Formula	Symmetry	Method	Remark	Result
BiFeO$_{3}$(11$\bar{2}$0) on CeO$_{2}$(110)	-	r2SCAN+rVV10	-	interface separation energy 1.70 J/m^2; minimum interfacial distance 2.19 Å; interface dipole (ID) 0.0664 eV
TbHg(110) on YNbO$_{4}$(010)	-	r2SCAN+rVV10 with HSE06 band edges	this method failed a lab check: a barrier's change between two metals on one substrate; 4f levels left out	n-type SBH 0.407 eV; p-type SBH 4.78 eV
Fm-3m Rb2TeCl6(110) on Fd-3m Ge(110), fit 2	-	r2SCAN+rVV10 with HSE06 band edges	-	valence-band offset (Rb$_{2}$TeCl$_{6}$ minus Ge) -2.28 eV; conduction-band offset (Rb$_{2}$TeCl$_{6}$ minus Ge) 0.123 eV
Si(111) on CdF$_{2}$(111)	-	r2SCAN+rVV10	-	minimum interfacial distance 1.68 Å
ZrNi$_{3}$(10$\bar{1}$0) on Bi$_{2}$Se$_{3}$(0001)	-	r2SCAN+rVV10	-	minimum interfacial distance 2.20 Å; interface dipole (ID) -0.345 eV
RbLaO$_{2}$(0001) on BaF$_{2}$(111)	-	r2SCAN+rVV10	-	interface separation energy 0.157 J/m^2; minimum interfacial distance 2.99 Å; interface dipole (ID) 0.000912 eV
Ca$_{4}$As$_{2}$S	No. 122	r2SCAN+rVV10	-	atomic volume 24.2 Å3/atom
Pt(111) on SrO-ended SrTiO3(001) (cubic perovskite structure)	-	r2SCAN+rVV10	-	interfacial separation 2.42 Å
V$_{6}$C$_{5}$(0001) on CsH(111)	-	r2SCAN+rVV10 with HSE06 band edges	this method failed a lab check: a barrier's change between two metals on one substrate	n-type SBH 2.86 eV; p-type SBH 0.364 eV
BiZr on amorphous Al2O3	-	DFT (r2SCAN)	a learned potential made the glass; this method failed a lab check: effective work function on HfO₂	effective work function (EWF) 4.04 eV
In(101) on CrB$_{4}$(100), coincidence cell 4	-	r2SCAN+rVV10	-	interface separation energy 2.98 J/m^2; minimum interfacial distance 2.59 Å; Φ(In) − Φ(CrB$_{4}$) 0.180 eV
SrTiO$_{3}$(110)/InGaN$_{2}$(100) [wurtzite (11-20)] interface	-	r2SCAN+rVV10 with HSE06 band edges	-	valence-band offset (SrTiO$_{3}$ minus InGaN$_{2}$) -1.64 eV; conduction-band offset (SrTiO$_{3}$ minus InGaN$_{2}$) 0.0994 eV
TbMg(110) on ZnSiAs$_{2}$(110)	-	r2SCAN+rVV10 with HSE06 band edges	this method failed a lab check: a barrier's change between two metals on one substrate; 4f levels left out	n-type SBH 0.783 eV; p-type SBH 0.910 eV
P-4m2 Si3Ge(110) [diamond structure (100)] on C2/m AlNbO4(001)	-	r2SCAN+rVV10 with HSE06 band edges	-	valence-band offset (Si$_{3}$Ge minus AlNbO$_{4}$) 4.55 eV; conduction-band offset (Si$_{3}$Ge minus AlNbO$_{4}$) 0.259 eV
Bi$_{3}$Se$_{4}$(0001) on Ta(110), coincidence cell 2	-	r2SCAN+rVV10	-	interface separation energy 3.30 J/m^2; minimum interfacial distance 2.54 Å; Φ(Bi$_{3}$Se$_{4}$) − Φ(Ta) -0.136 eV
monolayer CH stacked on monolayer W$_{0.5}$Mo$_{0.5}$S$_{2}$	-	r2SCAN+rVV10 with HSE06 band edges	this method failed a lab check: barrier for holes	valence-band offset (W0.5Mo0.5S2 minus CH) -0.681 eV
ScNi$_{2}$(111) on hexagonal Co(0001)	-	r2SCAN+rVV10	-	interface separation energy 4.40 J/m^2; minimum interfacial distance 2.43 Å; Φ(ScNi$_{2}$) − Φ(Co) -0.346 eV
Pnma Sr3SiO(100) on F-43m AlAs(110)	-	r2SCAN+rVV10	-	interface separation energy 0.842 J/m^2; minimum interfacial distance 2.54 Å; interface dipole (ID) -2.28 eV
Cu$_{2}$CdSnTe$_{4}$(001)/Ba$_{4}$Ta$_{2}$O$_{9}$(10$\bar{1}$2) interface	-	r2SCAN+rVV10 with HSE06 band edges	-	valence-band offset (Cu$_{2}$CdSnTe$_{4}$ minus Ba$_{4}$Ta$_{2}$O$_{9}$) 2.38 eV; conduction-band offset (Cu$_{2}$CdSnTe$_{4}$ minus Ba$_{4}$Ta$_{2}$O$_{9}$) -2.70 eV
Th2Co2Tl	Cmmm	DFT (r2SCAN)	-	G-modulus 31 GPa; E 85 GPa
NbRu(101) on PdCoO$_{2}$(01$\bar{1}$2)	-	r2SCAN+rVV10	-	interface separation energy 3.45 J/m^2; minimum interfacial distance 2.00 Å; Φ(NbRu) − Φ(PdCoO$_{2}$) -0.598 eV
ZnSe(110)/BiOCl(001) interface, coincidence cell 2	-	r2SCAN+rVV10 with HSE06 band edges	-	valence-band offset (ZnSe minus BiOCl) 2.41 eV; conduction-band offset (ZnSe minus BiOCl) 1.38 eV
In(101) on HfB$_{2}$(10$\bar{1}$1)	-	r2SCAN+rVV10	-	interface separation energy 1.93 J/m^2; minimum interfacial distance 2.34 Å; Φ(In) − Φ(HfB$_{2}$) -0.386 eV
La$_{3}$TaO$_{7}$(110) on GaAs(111)B	-	r2SCAN+rVV10	-	interface separation energy 1.56 J/m^2; minimum interfacial distance 1.79 Å; interface dipole (ID) -2.81 eV
lanthanum indium oxide (La$_{9}$In$_{3}$O$_{2}$)	No. 164	DFT (r2SCAN)	-	formation energy from the elements -1.19 eV atom⁻¹
rhombohedral perovskite-type LaAlO$_{3}$(10$\bar{1}$4) with a Cu(111) overlayer	-	r2SCAN+rVV10 with HSE06 band edges	-	n-type SBH 1.70 eV
P42/nmc ZrO2(001) on Fd-3m MgAl2O4(100)	-	r2SCAN+rVV10	-	minimum interfacial distance 1.81 Å
In$_{2}$O$_{3}$(01$\bar{1}$2) (corundum type) with a Cu(001) overlayer	-	r2SCAN+rVV10 with HSE06 band edges	-	n-type SBH 0.00270 eV
HfN(100) on rhombohedral CuAlO$_{2}$(01$\bar{1}$2)	-	r2SCAN+rVV10	this method failed a lab check: work of separation	interface separation energy 1.22 J/m^2
hexagonal BN(0001)/Bi$_{2}$Te$_{2}$Se(0001) interface	-	r2SCAN+rVV10 with HSE06 band edges	-	valence-band offset (BN minus Bi$_{2}$Te$_{2}$Se) -1.38 eV; conduction-band offset (BN minus Bi$_{2}$Te$_{2}$Se) 3.84 eV
Sc$_{2}$C(0001) on AgAlSe$_{2}$(101)	-	r2SCAN+rVV10	-	minimum interfacial distance 2.72 Å; interface dipole (ID) -0.240 eV
R-3m Th3N4(0001) on C2/m HgCdO2(11-1)	-	r2SCAN+rVV10 with HSE06 band edges	-	valence-band offset (Th$_{3}$N$_{4}$ minus HgCdO$_{2}$) 1.43 eV; conduction-band offset (Th$_{3}$N$_{4}$ minus HgCdO$_{2}$) 1.81 eV